Calculated properties

Within binary-encounter-Bethe (BEB) theory on G0W0 levels//ωB97X-D3(BJ), gaseous GeEt3 (name: triethylgermanium) (remark: not checked against measurements) is found to have a total electron impact ionisation cross-section at 8 eV of 0.132 Å², a total electron impact ionisation cross-section at 10 eV of 0.564 Å², a total electron impact ionisation cross-section at 12 eV of 1.48 Å², a total electron impact ionisation cross-section at 15 eV of 3.88 Å², a total electron impact ionisation cross-section at 20 eV of 9.20 Å² and a total electron impact ionisation cross-section at 30 eV of 16.6 Å². Within binary-encounter-Bethe (BEB) theory on Hartree-Fock orbitals with an ωB97M-V threshold, gaseous W(CO)4(thf) (name: tetracarbonyl(tetrahydrofuran)tungsten) (remark: not checked against measurements) is found to have a total electron impact ionisation cross-section at 8 eV of 0.303 Å², a total electron impact ionisation cross-section at 10 eV of 1.65 Å², a total electron impact ionisation cross-section at 12 eV of 2.85 Å², a total electron impact ionisation cross-section at 15 eV of 4.41 Å², a total electron impact ionisation cross-section at 20 eV of 8.72 Å² and a total electron impact ionisation cross-section at 30 eV of 16.9 Å². gaseous OsCp (name: (cyclopentadienyl)osmium) was studied in binary-encounter-Bethe (BEB) theory on G0W0 levels//ωB97X-D3(BJ) (remark: not checked against measurements; a structure keeps a stray imaginary mode), where its total electron impact ionisation cross-section at 8 eV equals 0.804 Å², its total electron impact ionisation cross-section at 10 eV equals 2.48 Å², its total electron impact ionisation cross-section at 12 eV equals 4.19 Å², its total electron impact ionisation cross-section at 15 eV equals 6.66 Å², its total electron impact ionisation cross-section at 20 eV equals 10.7 Å² and its total electron impact ionisation cross-section at 30 eV equals 16.0 Å². gaseous Cu(OH)(iPr-amd) (name: (N,N'-diisopropylacetamidinato)(hydroxo)copper) was studied in binary-encounter-Bethe (BEB) theory on G0W0 levels//ωB97X-D3(BJ) (remark: not checked against measurements), where its total electron impact ionisation cross-section at 8 eV equals 0.0228 Å², its total electron impact ionisation cross-section at 10 eV equals 0.387 Å², its total electron impact ionisation cross-section at 12 eV equals 1.19 Å², its total electron impact ionisation cross-section at 15 eV equals 3.74 Å², its total electron impact ionisation cross-section at 20 eV equals 9.77 Å² and its total electron impact ionisation cross-section at 30 eV equals 19.1 Å². gaseous CuCp(C2Me2) (name: (2-butyne)(cyclopentadienyl)copper) was studied in binary-encounter-Bethe (BEB) theory on G0W0 levels//ωB97X-D3(BJ) (remark: not checked against measurements), where its total electron impact ionisation cross-section at 8 eV equals 0.239 Å², its total electron impact ionisation cross-section at 10 eV equals 0.999 Å², its total electron impact ionisation cross-section at 12 eV equals 2.10 Å², its total electron impact ionisation cross-section at 15 eV equals 4.46 Å², its total electron impact ionisation cross-section at 20 eV equals 9.57 Å² and its total electron impact ionisation cross-section at 30 eV equals 17.3 Å². gaseous HfCpCl (name: chloro(cyclopentadienyl)hafnium) was studied in binary-encounter-Bethe (BEB) theory on G0W0 levels//ωB97X-D3(BJ) (remark: not checked against measurements; a ground state's spin is unsure; spin-contaminated), where its total electron impact ionisation cross-section at 8 eV equals 0.694 Å², its total electron impact ionisation cross-section at 10 eV equals 1.65 Å², its total electron impact ionisation cross-section at 12 eV equals 3.07 Å², its total electron impact ionisation cross-section at 15 eV equals 5.87 Å², its total electron impact ionisation cross-section at 20 eV equals 10.4 Å² and its total electron impact ionisation cross-section at 30 eV equals 16.3 Å². gaseous SiMe2(OtBu) (name: (tert-butoxo)dimethylsilicon) was studied in binary-encounter-Bethe (BEB) theory on G0W0 levels//ωB97X-D3(BJ) (remark: not checked against measurements), where its total electron impact ionisation cross-section at 8 eV equals 0.103 Å², its total electron impact ionisation cross-section at 10 eV equals 0.430 Å², its total electron impact ionisation cross-section at 12 eV equals 1.04 Å², its total electron impact ionisation cross-section at 15 eV equals 3.12 Å², its total electron impact ionisation cross-section at 20 eV equals 8.50 Å² and its total electron impact ionisation cross-section at 30 eV equals 16.1 Å². gaseous Ti(NEtMe)3 (name: tris(ethylmethylamido)titanium) was studied in binary-encounter-Bethe (BEB) theory on Hartree-Fock orbitals with an ωB97M-V threshold (remark: not checked against measurements), where its total electron impact ionisation cross-section at 8 eV equals 0.226 Å², its total electron impact ionisation cross-section at 10 eV equals 0.859 Å² and its total electron impact ionisation cross-section at 12 eV equals 1.94 Å². Within binary-encounter-Bethe (BEB) theory on G0W0 levels//ωB97X-D3(BJ), gaseous NiCp(allyl) (name: (allyl)(cyclopentadienyl)nickel) (remark: not checked against measurements) is found to have a total electron impact ionisation cross-section at 8 eV of 0.122 Å², a total electron impact ionisation cross-section at 10 eV of 0.920 Å², a total electron impact ionisation cross-section at 12 eV of 2.07 Å², a total electron impact ionisation cross-section at 15 eV of 4.49 Å², a total electron impact ionisation cross-section at 20 eV of 9.29 Å² and a total electron impact ionisation cross-section at 30 eV of 16.5 Å². Within binary-encounter-Bethe (BEB) theory on G0W0 levels//ωB97X-D3(BJ), gaseous Al(NH3) (name: amminealuminium) (remark: not checked against measurements; a structure keeps a stray imaginary mode) is found to have a total electron impact ionisation cross-section at 8 eV of 2.11 Å², a total electron impact ionisation cross-section at 10 eV of 3.47 Å², a total electron impact ionisation cross-section at 12 eV of 4.63 Å², a total electron impact ionisation cross-section at 15 eV of 5.87 Å², a total electron impact ionisation cross-section at 20 eV of 7.28 Å² and a total electron impact ionisation cross-section at 30 eV of 8.66 Å². gaseous In(NMe2)3 (name: tris(dimethylamido)indium) was studied in binary-encounter-Bethe (BEB) theory on G0W0 levels//ωB97X-D3(BJ) (remark: not checked against measurements), where its total electron impact ionisation cross-section at 8 eV equals 0.0971 Å², its total electron impact ionisation cross-section at 10 eV equals 1.16 Å², its total electron impact ionisation cross-section at 12 eV equals 2.48 Å², its total electron impact ionisation cross-section at 15 eV equals 5.31 Å², its total electron impact ionisation cross-section at 20 eV equals 11.9 Å² and its total electron impact ionisation cross-section at 30 eV equals 21.5 Å². Within binary-encounter-Bethe (BEB) theory on Hartree-Fock orbitals with an ωB97M-V threshold, gaseous RhCp(vtms)(CO) (name: carbonyl(cyclopentadienyl)(vinyltrimethylsilane)rhodium) (remark: not checked against measurements) is found to have a total electron impact ionisation cross-section at 8 eV of 0.143 Å², a total electron impact ionisation cross-section at 10 eV of 0.722 Å², a total electron impact ionisation cross-section at 12 eV of 1.85 Å², a total electron impact ionisation cross-section at 15 eV of 4.78 Å², a total electron impact ionisation cross-section at 20 eV of 11.9 Å² and a total electron impact ionisation cross-section at 30 eV of 22.9 Å². Within binary-encounter-Bethe (BEB) theory on G0W0 levels//ωB97X-D3(BJ), gaseous Ni(NMe2) (name: (dimethylamido)nickel) (remark: not checked against measurements) is found to have a total electron impact ionisation cross-section at 8 eV of 0.113 Å², a total electron impact ionisation cross-section at 10 eV of 0.775 Å², a total electron impact ionisation cross-section at 12 eV of 1.53 Å², a total electron impact ionisation cross-section at 15 eV of 2.94 Å², a total electron impact ionisation cross-section at 20 eV of 5.70 Å² and a total electron impact ionisation cross-section at 30 eV of 9.57 Å². gaseous Rh(acac)(C4H6) (name: (acetylacetonato)(butadiene)rhodium) was studied in binary-encounter-Bethe (BEB) theory on Hartree-Fock orbitals with an ωB97M-V threshold (remark: not checked against measurements), where its total electron impact ionisation cross-section at 8 eV equals 0.0844 Å². Within binary-encounter-Bethe (BEB) theory on Hartree-Fock orbitals with an ωB97M-V threshold, gaseous CoCp(CNMe) (name: (cyclopentadienyl)(methyl isocyanide)cobalt) (remark: not checked against measurements) is found to have a total electron impact ionisation cross-section at 8 eV of 0.325 Å² and a total electron impact ionisation cross-section at 10 eV of 1.27 Å². gaseous Hf(O)H (name: hydridooxohafnium) was studied in binary-encounter-Bethe (BEB) theory on G0W0 levels//ωB97X-D3(BJ) (remark: not checked against measurements), where its total electron impact ionisation cross-section at 8 eV equals 0.0907 Å², its total electron impact ionisation cross-section at 10 eV equals 0.466 Å², its total electron impact ionisation cross-section at 12 eV equals 1.07 Å², its total electron impact ionisation cross-section at 15 eV equals 2.46 Å², its total electron impact ionisation cross-section at 20 eV equals 4.21 Å² and its total electron impact ionisation cross-section at 30 eV equals 6.10 Å².